First-principles data

Compound  Symmetry  Case  Theory  Remark  Result
rutile magnesium fluoride  P42/mnm  Ir-on-Mg substitution  HSE06  spin-orbit coupling matters here, and is left out; less sure for a partly filled d or f shell; a charge may not be stable; the host's gap may be too narrow  (2-/3-) CTL above the VBM 9.39 eV; (2-/3-) CTL below the CBM 0.08 eV
BiSbTe3  P2/m  Ba-on-Sb substitution, ordered alloy  HSE06 + a hydrogenic model with r²SCAN's band mass  an unsure finite-size correction; spin-orbit coupling matters here, and is left out; this method missed its lab check  (0/-) CTL above the VBM 0.00 eV; (0/-) CTL below the CBM 0.63 eV
4H-silicon carbide  -  pair made of a Ti-on-Si substitution and an interstitial H atom, at a cubic (k) Si lattice site, total spin moment 0 μB in the +1 charge state and 1 μB in the 0 charge state  r2SCAN  one charge is never the lowest (negative U); this method missed its lab check  (+/0) CTL above the VBM 1.84 eV; (+/0) CTL below the CBM 0.76 eV
beta-silicon nitride  -  pair made of a Mg-on-Si substitution and a Ti-on-Si substitution, overall spin moment 1 μB when the defect charge is +1, 0 μB when it is 0  DD-r²SCAN  -  (+/0) CTL above the VBM 0.73 eV; (+/0) CTL below the CBM 6.22 eV
α-quartz SiO2  P3221  C on O's site next to interstitial K, in its lowest form at each charge  DD-r²SCAN  not checked against measurements  (0/-) CTL above the VBM 6.07 eV; pressure derivative of the (0/-1) level position above the valence-band maximum 1 meV/GPa; d(E_C − E_T)/dp, 0/-1 level 128 meV/GPa
Zn4SeS3  P-43m  P-on-Se substitution, ordered alloy  DD-RSH-CAM  this method missed its lab check  (+/0) CTL above the VBM 0.75 eV; (+/0) CTL below the CBM 2.96 eV; (0/-) CTL above the VBM 1.12 eV; (0/-) CTL below the CBM 2.59 eV
wurtzite gallium nitride  -  pair made of a B-on-Ga substitution and a Ca-on-Ga substitution, lowest-energy configuration for each charge state  r2SCAN  not checked against measurements  (0/-) CTL above the VBM 0.61 eV; pressure derivative of the (0/-1) level position above the valence-band maximum -16 meV/GPa; d(E_C − E_T)/dp, 0/-1 level 52 meV/GPa
MgZnSe2  P-4m2  vanadium-on-Mg substitution, ordered alloy  r²SCAN+rVV10 with HSE06 band edges  less sure for a partly filled d or f shell; the host's gap may be too narrow; this method missed its lab check  (+/0) CTL above the VBM 1.79 eV; (+/0) CTL below the CBM 1.15 eV